Simulation summary

An O atom (bonded to 4 In; 3.71 Å from the defect) at an O vacancy holding one H (charge -1; as H on metal; the missing O was bonded to 3 In; nearest metals In at 1.7 Å, In at 1.9 Å, In at 2.2 Å, In at 3.3 Å and In at 3.7 Å) in amorphous In2O3 (a-In2O3) was studied in HSE06 on r²SCAN geometries (remark: such values missed their lab check; a learned potential made the glass; the structure isn't a minimum in HSE06; it may ionize in a larger cell; metals trap two of the electrons, and in HSE06 such forms are almost never as stable as charge +1), where its ¹⁷O QCC (C_Q) equals 2.71 MHz. an intermediate of the gas-phase ligand exchange Cu(iPr-amd) + Al(N(CH3)2)3 → Cu(N(CH3)2) + Al(N(CH3)2)2(iPr-amd) (singlet, with both the old and the new bonds; iPr-amd: N,N'-diisopropylacetamidinate) was studied in ωB97X-D3(BJ), where its ΔS(298 K, 1 bar) relative to separated reactants equals -225.7 J/(mol K), its additional inter-reactant Cu–N bond distance equals 2.13 angstrom, its Mayer bond order (MBO) of the additional Cu–N bond linking the reactants equals 0.37 and its Hirshfeld partial charge summed over the first reactant's atoms equals 0.23 e.